DFT results

crystal & functional & remark & barrier to pass through the sheet from its deepest site [eV] \\
\hline
one Nb atom on free-standing monolayer GaSe with one Se vacancy in the upper face & HSE06+rVV10 on r²SCAN+rVV10 geometries & not checked against measurements; assumes that the spin changes freely; leaving the opening costs more & 3.72 \\
Ta adatom on freestanding pristine 1H-MoS$_2$ monolayer, biaxially stretched by 2% & r²SCAN+rVV10 & not checked against measurements; a lower state that displaces an atom of the sheet isn't counted & 1.70 \\
Ga adatom on free-standing 1L 1H-MoTe$_2$ with one V_Mo point defect & HSE06+rVV10 on r²SCAN+rVV10 geometries & not checked against measurements; the highest hop lies on one face, not in the crossing; assumes that the spin changes freely; leaving the opening costs more & 2.27 \\
Pd single atom + V_S(top) in free-standing GaS monolayer & r²SCAN+rVV10 & not checked against measurements & 3.12 \\
one H atom on freestanding graphene with a di-vacancy & HSE06-D3(BJ) on r²SCAN+rVV10 geometries & r2SCAN+rVV10 missed the one such barrier measured; only between two bound sites, not for getting free; leaving the opening costs more; partly strain, at r2SCAN+rVV10's lattice constant & 0.47 \\
Hf single atom + V_S(top) in free-standing GaS monolayer & HSE06+rVV10 on r²SCAN+rVV10 geometries & not checked against measurements; assumes that the spin changes freely; leaving the opening costs more; a lower state that displaces an atom of the sheet isn't counted & 2.84 \\